{"formula": "aluminum yttrium oxide AlYO₃", "sg": "P3m1, #156", "case": "under an applied pressure of 4 GPa", "xc": "vdW-DF-cx", "lowest q = 0 optical phonon frequency ν_opt (minus sign if imaginary) [cm-1]": 159.1}
{"formula": "GeSi₃", "sg": "P3m1, #156", "case": "under an applied pressure of 2 GPa", "xc": "GFN1-xTB (tight binding)", "lowest q = 0 optical phonon frequency ν_opt (minus sign if imaginary) [cm-1]": 72.12}
{"formula": "Fe-Zn compound FeZn₁₃", "sg": "C2/m, #12", "case": "under +1.5% shear between [100] and [010]", "xc": "PW91", "DOS within ~0.4 eV of EF [states/eV per atom]": 0.292, "E(ε) − E(0) [meV per atom]": 0.732, "σ_shear [GPa]": 1.180}
{"formula": "ReB4", "sg": "Immm", "xc": "DFT-PBE", "DOS within ~0.2 eV of EF [states/eV per atom]": 0.209}
{"formula": "TiO2", "sg": "P42/nmc", "case": "at 16 GPa", "xc": "DFT-PBEsol", "hole effective mass (harmonic mean over directions) [m_0]": 0.998, "experiment": "TiO2 (anatase, I41/amd) at ambient pressure: hole mass = 0.8 m_e"}
{"formula": "Ni3Cu3Sn2", "sg": "R3m", "case": "at 6 GPa", "xc": "WC", "DOS within ~0.2 eV of EF [states/eV per atom]": 0.444}
{"formula": "CHf₄N₄Ti", "sg": "R3m, #160", "case": "-4.5% (10-10) biaxial strain, out-of-plane dimension fixed", "xc": "DFT-PBE", "DOS within ~0.2 eV of EF [states/eV per atom]": 0.259, "E(ε) − E(0) [meV per atom]": 102.2, "mean biaxial stress (tension positive) [GPa]": -35.29}
{"formula": "α-BeCl2", "sg": "Ibam", "xc": "HSE06@PBE", "theoretical lowest direct band-gap energy E_dir [eV]": 8.154}
{"formula": "hafnium zirconium vanadium nitride HfZrVN₃", "sg": "P-3m1, #164", "case": "ordered P-3m1 structure with 33% unlike-atom pairs", "xc": "MS2", "remark": "doubtful: it includes the strain energy of another functional's geometry", "ΔEf [eV atom⁻¹]": -1.6}
{"formula": "GeO₄Si", "sg": "Cmmm, #65", "case": "under an applied pressure of 4 GPa", "xc": "SevenNet-l3i5 (machine-learned potential)", "atomic volume [Å³/atom]": 9}
{"formula": "hexagonal NW", "sg": "P-6m2, #187", "case": "-1.5% (0001) biaxial strain", "xc": "DFT-r2SCAN", "lowest q = 0 optical phonon frequency ν_opt (minus sign if imaginary) [cm-1]": 473.0}
{"formula": "vanadium aluminum carbide V₃AlC₂", "sg": "P6₃/mmc, #194", "xc": "DFT-PBEsol", "DOS within ~0.4 eV of EF [states/eV per atom]": 0.499}